Sc2Ir4GaSi3 (P-4m2), 193Ir Mössbauer spectrum
functional: r²SCAN
mean isomer shift δ with respect to metallic iridium: 0.75 mm/s

MgHf2CoIr2Al2 (P-4m2, #115), 193Ir Mössbauer spectrum
functional: r²SCAN
mean isomer shift δ with respect to metallic iridium: 1.07 mm/s

terbium iridium germanide (TbIr2Ge2) (P4/nmm, #129), 193Ir Mössbauer spectrum
functional: r²SCAN
mean isomer shift δ with respect to metallic iridium: 0.17 mm/s

Ta-Rh-Ir compound TaRh2Ir8 (C2/m, #12), 193Ir Mössbauer spectrum
functional: r²SCAN
mean isomer shift δ with respect to metallic iridium: 0.33 mm/s